DFT results

r2SCAN, with the LDA for the positron, unrelaxed run on calcite-type vanadium(III) borate, vacancy: V finished: positron lifetime at the V vacancy = 183 ps